Calculated properties

fluorinated monoclinic HfO2(001), with 7.6 bridging F per nm², then modified (added HF: 0.9 per nm²), recoil ejection of OH from the surface, OH recoiling as a unit along the outward normal, bound to the surface by 2 O–Hf bonds, its O initially 0.96 Å below the uppermost atom, 1.06 nm² supercell at 0 K by DFT-r2SCAN (remark: not checked against measurements) → frozen-atom removal energy (to take neutral OH far away with every atom frozen) 6.43 eV